Crystal, Symmetry, System, Method, Remark, Result
cubic Y3ScRh4Te4, P-43m, -, PBEsol, -, enthalpy of mixing ΔH_mix from the F-43m end members ScRhTe and YRhTe 6.184 meV atom⁻¹; G_VRH 51.16 GPa; E_Hill 133.4 GPa; ω_max(Γ) of the simulation cell 223.8 1/cm; ν_VRH 0.304; v_L (polycrystal) 4.807 km/s
NbCo3, -, "film, in (0001) orientation,, about 14 Å thick", HSEsol, -, electronic density of states near the Fermi level (within about 0.2 eV) 0.236 states/eV per atom; electron spin polarization in an energy window around E_F -0.54 %; maximum local spin moment 1.639 Bohr magnetons
hexagonal PbGe5Se6, P-62m, -, r²SCAN+rVV10, doubtful: the cell and its end members may not have kept one structure, enthalpy of mixing ΔH_mix from the P63/mmc end members PbSe and GeSe 14.51 meV atom⁻¹
tetragonal Co2ZrSi2, I4/mmm, "substitutional Mg impurity at the Co site (MgCo), 1 in 10", r²SCAN, -, electronic density of states near the Fermi level (within about 0.4 eV) 0.520 states/eV per atom
cubic CaYAgIn, F-43m, "substitutional Ge impurity at the In site (GeIn), 1 in 8", HSE06, -, electronic density of states near the Fermi level (within about 0.4 eV) 0.384 states/eV per atom
tetragonal CuHg2AlS4, I-4, -, PET-MAD-S 1.6 (machine-learned potential), -, formation energy per atom -0.61 eV per atom
orthorhombic dicalcium plumbide (Ca2Pb), Pnma, "neutral interstitial Cu (Cu_i), 24-atom cell", PBEsol, -, computed HOMO-LUMO gap 0.000 eV
trigonal ordered W0.5Mo0.5S1.5Se0.5, P-3m1, "substitutional As impurity at the Se site (AsSe), 1 in 6", HSE12s, doubtful, computed largest energy gap near the Fermi level 0.999 eV; net spin magnetisation per cell 0.500 Bohr magnetons; maximum local spin moment 0.147 Bohr magnetons
hexagonal Ag2In, P-62m, "substitutional Cd impurity at the In site (CdIn) (site 1 of 2), 11.1% Cd", r²SCAN, -, length of lattice vector a 8.121 Å; cell parameter along the c axis 2.979 Å; mean dopant-site bond length (CN = 11) 2.915 Å; per-atom volume change ΔV/V_0 -0.720 %
Sn3Ge12Si, P3m1, "neutral F interstitial, 48-atom cell, from the pure elements", r²SCAN, -, E_f -2.56 eV
trigonal CsKRhF6, P3m1, -, OFR2, -, maximum local spin moment 0.696 Bohr magnetons
Ta4V2C3, P3m1, "neutral O interstitial, 36-atom cell, from the pure elements", r²SCAN, -, E_f -2.41 eV
CaSnSeS, I-4m2, -, WC, -, enthalpy of mixing ΔH_mix from the P4/mmm end members CaSnS2 and CaSnSe2 9.098 meV atom⁻¹
tetragonal AgCu2Zn3, P4/mmm, -, WC, -, electronic density of states near the Fermi level (within about 0.2 eV) 0.233 states/eV per atom
tetragonal germanium phosphide, -, "neutral vacant P site (VP), 32-atom cell, Ge-rich", PET-OMat-S (machine-learned potential), -, E_f 1.09 eV
rhombohedral CaGe2As2, R-3m, -, rVV10, without LO-TO splitting, highest Γ-point phonon frequency 216 1/cm
trigonal Cd2SnS2Se, P3m1, "substitutional As impurity at the Se site (AsSe), 1 in 4", LDA, doubtful: it includes the strain energy of another functional's geometry, substitution energy 1.04 eV
M-terbium tantalate, -, "(010) slab, 5.5 Å film", r²SCAN, doubtful: the cell isn't fully relaxed, E_vac − E_VBM 5.80 eV
YSc2N3, Pmmn, "(100) surface, 6.5 Å film", HSE06, -, electron affinity χ 1.63 eV
ZrRh5Al4, -, "(101) film, about 9 Å thick (on the ordered crystal's own axes), with In for the outermost Al", HSEsol, -, electron work function 3.78 eV
orthorhombic Ti2TaGe6, C222, "substitutional Ga impurity at the Ge site (GaGe) (next to 5 Ge, 1 Ta and 4 Ti), 1 in 24", r²SCAN+rVV10, -, electronic density of states near the Fermi level (within about 0.4 eV) 0.350 states/eV per atom
CuAu-type NiPt, -, "substitutional Zn impurity at the Ni site (ZnNi), 1 in 16", SOGGA, doubtful: it includes the strain energy of another functional's geometry, substitution energy -0.81 eV
rhombohedral B4PAs2Sb, R3m, -, PET-MAD-S 1.6 (machine-learned potential), -, lowest q = 0 optical phonon frequency ν_opt (minus sign if imaginary) 89.11 1/cm
Sc8C2TeSeS2, C2/m, -, r²SCAN, -, formation energy per atom -1.22 eV per atom